First-principles data

Calculations on V3GaO8 (Cm) (-2.4% strain applied along the [010] axis) with LDA yield a largest spin moment on one atom of 0.965 μB.
Calculations on PtRuNi2Si2 (P4mm) with GGA-PBEsol yield a volume of 12 Å³/atom.